First-principles data

According to DFT (r2SCAN), Cr₃NiB₆ (space group Amm2) has a V/N of 8.0 Å^3/atom.
At the DFT (r2SCAN) level, Sr3ZnRhO6 (space group R-3c) shows a reaction energy for O₂ evolution of 3.73 eV per molecule and a first-step weight loss due to O₂ release of 3.0 %.
According to DFT (r2SCAN), Na₂B₂Te₃O₁₃ (space group P1) has a mass density of 5.21 g/cm³ and an atomization energy per atom of 4.44 eV atom⁻¹.
At the DFT (r2SCAN) level, Ba2AgTeO6 (space group I4/m) shows a mass density of 6.84 g/cm³, an E_hull (compound itself excluded from the hull) of -7 meV/atom and an atomization energy per atom of 4.51 eV atom⁻¹.
According to G0W0 from HSE06, elpasolite Rb₂KFeF₆ (start: HSE06) has a QP energy gap Eg from HSE06-based G0W0 of 8.48 eV, a minimum direct quasiparticle gap within a single spin channel (G_0W_0, HSE06 starting point) of 9.79 eV, an energy separation between spin-up and spin-down conduction band minima from one-shot GW on HSE06 of 1.14 eV and an exchange splitting of the valence band maximum from G0W0 on top of HSE06 of 1.50 eV.
According to r2SCAN+U, Cs₂CoO₃ (space group Cm) has a formation energy per atom of -1.28 eV atom⁻¹.
In the lab, BaCO3 (Pnma) shows a formation enthalpy of -1219 kJ/mol (witherite, 298 K). According to DFT (PBE), witherite (BaCO3) (space group Pnma) has a formation energy per atom of -2.29 eV atom⁻¹.
According to DFT (PBE), Y₂Ni₂In (space group Cmmm) has a compression modulus of 78 GPa.
According to DFT (PBE), Mn₂Fe₄Co₃Sn (space group R3m) has a mass density of 8.43 g/cm³, an E_hull (compound itself excluded from the hull) of 62 meV/atom, an atomization energy per atom of 4.56 eV atom⁻¹ and a density of states at the Fermi energy of 0.69 per eV per atom.
According to r2SCAN+rVV10, EuHgSn (space group P6₃mc) has a mass density of 9.68 g/cm³, an E_hull (compound itself excluded from the hull) of -55 meV/atom, an atomization energy per atom of 2.89 eV atom⁻¹ and a density of states at the Fermi energy of 0.14 per eV per atom.
According to r2SCAN+rVV10, La₃HfSb₅ (space group P3̄1m) has a V/N of 31.1 Å^3/atom.
At the DFT (r2SCAN) level, lithium metathiogermanate (space group Fdd2) shows a formation energy per atom of -1.02 eV atom⁻¹.
According to DFT (PBE), Li₅Mn₂Ir₇Ga₆ (space group P4̄m2) has a largest atomic magnetic moment of 2.86 μ_B, a spontaneous magnetization of 0.00 T, an absolute spin polarisation at the Fermi level of 0.0 % and a ferromagnetic stabilization energy relative to the lowest competing magnetic order of -146 meV per magnetic atom.
Experiment gives MnO (Fm-3m) an ordered moment of 5 μB (for Mn, neutron diffraction). According to r2SCAN+U, manganese monoxide (space group P4₂/mnm) has a largest atomic magnetic moment of 3.99 μ_B, a spontaneous magnetization of 0.00 T and a ferromagnetic stabilization energy relative to the lowest competing magnetic order of -124 meV per magnetic atom.
At the r2SCAN with independent particles and HSE06's gap, where absorption reaches 1 per μm level, NaLuS2 (space group R-3m) (gap: HSE06, wavelength: 589, thickness: 500) (remark: by direct transitions alone, 1.06 eV above the indirect gap) shows a threshold energy hν for an absorption coefficient of 1 per micron of 4.34 eV.
According to hybrid DFT (HSE06), magnesium hexafluorotitanate (space group Fm3̄m) has a formation energy per atom of -3.67 eV atom⁻¹.